Simulation summary

Compound  Symmetry  System  Method  Result  experiment
Ca5Os2H12  Cm  -  r2SCAN  crystallographic density D_x 4.20 g/cm3; cohesion energy 3.47 eV per atom  -
PbMnFe4O8  P31m  -  r2SCAN+U  crystallographic density D_x 5.62 g/cm3; formation energy ΔE_cp relative to the most competing phases 83 meV atom⁻¹  -
vaterite-type DyBO3  C2/c  -  r2SCAN+rVV10  crystallographic density D_x 6.83 g/cm3; formation energy ΔE_cp relative to the most competing phases -66 meV atom⁻¹  DyBO3 (χ-DyBO3 (triclinic), P-1): density = 7.113 g/cm³ (polymorph made under high pressure)
TiNiAs  Pnma  -  PBE  crystallographic density D_x 7.23 g/cm3; formation energy ΔE_cp relative to the most competing phases -100 meV atom⁻¹; cohesion energy 5.11 eV per atom; density of states at the Fermi energy 0.76 per eV per atom  -
InF3  Im-3  non-spin-polarized  PBE  crystallographic density D_x 4.19 g/cm3; cohesion energy 3.94 eV per atom  InF3 (R-3c): cohesive energy = 4.31 eV per atom (heats of formation); InF3 (hexagonal, R-3c): density = 4.39 g/cm³ (298 K)
KOH  I4/m  -  PBE  crystallographic density D_x 2.27 g/cm3; formation energy ΔE_cp relative to the most competing phases 41 meV atom⁻¹; cohesion energy 3.37 eV per atom  KOH (P21/m): cohesive energy = 980.82 kJ/mol, or 3.3885 eV per atom (enthalpy of atomisation at 298.15 K); KOH (α, P21/m): density = 2.12 g/cm³ (298 K)
CeOsIr  Imma  -  r2SCAN  crystallographic density D_x 15.86 g/cm3; formation energy ΔE_cp relative to the most competing phases 48 meV atom⁻¹; cohesion energy 6.93 eV per atom; density of states at the Fermi energy 1.27 per eV per atom  -
FeNbI4F2  C2/m  -  r2SCAN  crystallographic density D_x 4.82 g/cm3; formation energy ΔE_cp relative to the most competing phases 36 meV atom⁻¹; cohesion energy 3.56 eV per atom  -
PdO2  P-3m1  -  r2SCAN  crystallographic density D_x 6.49 g/cm3; cohesion energy 3.69 eV per atom  PdO2 (rutile, P42/mnm): density = 7.44 g/cm³ (powder, pycnometric)
KNbWO6  P4_1  -  r2SCAN  crystallographic density D_x 4.83 g/cm3; formation energy ΔE_cp relative to the most competing phases -1 meV atom⁻¹; cohesion energy 6.18 eV per atom  -
FrMn2As2  I4/mmm  -  r2SCAN  crystallographic density D_x 5.83 g/cm3; formation energy ΔE_cp relative to the most competing phases -44 meV atom⁻¹; density of states at the Fermi energy 0.73 per eV per atom  -
FeSnO2F2  I4_1md  -  r2SCAN+U  crystallographic density D_x 5.53 g/cm3  -
Er3NiGa3Si2  P-62m  -  r2SCAN  crystallographic density D_x 8.44 g/cm3; formation energy ΔE_cp relative to the most competing phases 69 meV atom⁻¹; density of states at the Fermi energy 0.40 per eV per atom  -
monoclinic CrCl3  -  -  r2SCAN+rVV10  crystallographic density D_x 2.96 g/cm3; formation energy ΔE_cp relative to the most competing phases -301 meV atom⁻¹; cohesion energy 3.51 eV per atom  CrCl3 (hexagonal): density = 2.87 g/cm³ (298 K); CrCl3 (phase not stated): cohesive energy = 3.19 eV per atom (heats of formation)
IrSiAs  Pmn21  -  r2SCAN+rVV10  crystallographic density D_x 10.11 g/cm3; formation energy ΔE_cp relative to the most competing phases 80 meV atom⁻¹; cohesion energy 5.67 eV per atom  -
LiF·2H2O  Pna2_1  -  r2SCAN+rVV10  crystallographic density D_x 1.51 g/cm3; formation energy ΔE_cp relative to the most competing phases 38 meV atom⁻¹; cohesion energy 3.76 eV per atom  -
TlS  P2_1/c  -  r2SCAN+rVV10  crystallographic density D_x 6.96 g/cm3; formation energy ΔE_cp relative to the most competing phases 51 meV atom⁻¹; cohesion energy 2.99 eV per atom  TlS (tetragonal, I4/mcm): density = 7.62 g/cm³
Tm3NiGe4  Cc  -  PBE  crystallographic density D_x 8.66 g/cm3; formation energy ΔE_cp relative to the most competing phases 90 meV atom⁻¹; density of states at the Fermi energy 0.62 per eV per atom  -
Li3Sb5O13  P1  -  r2SCAN  crystallographic density D_x 5.09 g/cm3; formation energy ΔE_cp relative to the most competing phases 46 meV atom⁻¹; cohesion energy 4.30 eV per atom  -
MnW2O7  R-3  -  PBE  crystallographic density D_x 4.08 g/cm3; formation energy ΔE_cp relative to the most competing phases 34 meV atom⁻¹; cohesion energy 6.27 eV per atom  -
Fe5O6  P-1  -  r2SCAN+U  crystallographic density D_x 5.29 g/cm3; formation energy ΔE_cp relative to the most competing phases 69 meV atom⁻¹  -
Hg3O2(SO4)  P-1  -  r2SCAN+rVV10  crystallographic density D_x 8.59 g/cm3; formation energy ΔE_cp relative to the most competing phases -43 meV atom⁻¹; cohesion energy 3.18 eV per atom  Hg3O2(SO4) (P3121): density = 8.41 g/cm³ (pycnometer)
Na2GeN2  Pbcn  non-spin-polarized  r2SCAN+rVV10  crystallographic density D_x 3.62 g/cm3; cohesion energy 3.49 eV per atom  -
ordered KTa0.75Nb0.25O3  Im-3m  -  r2SCAN  crystallographic density D_x 6.42 g/cm3; formation energy ΔE_cp relative to the most competing phases 3 meV atom⁻¹; cohesion energy 6.28 eV per atom  -